## F impurity at the Σ7 (321)[-111] symmetric tilt grain boundary of face-centered cubic Rh, solute replacing Rh at 0.8 Å from the GB plane, coverage of 1 atom per 0.81 nm²
r²SCAN results
remark: this method missed its lab check
solute binding energy relative to a substitutional site in bulk Rh, negative if bound: -1.18 eV